crystal	space group	method	result
PdMnAs	No. 62	r2SCAN	theoretical density 8.16 g/cc; energy above the convex hull of competing phases 30 meV per atom; cohesive energy of the solid 3.83 eV per atom; electronic DOS g(E<sub>F</sub>) 0.26 per eV per atom
ZnCoSe<sub>2</sub>O<sub>6</sub>	No. 14	r2SCAN+U	magnetic moment 0.0 Bohr magnetons per atom
Zr<sub>2</sub>HfO<sub>6</sub>	No. 137	r2SCAN	magnetic moment 0.0 Bohr magnetons per atom
Ti<sub>2</sub>Sc<sub>3</sub>GeSi<sub>2</sub>	No. 63	PBE	theoretical density 4.16 g/cc; energy above the convex hull of competing phases 28 meV per atom; cohesive energy of the solid 5.24 eV per atom; electronic DOS g(E<sub>F</sub>) 0.95 per eV per atom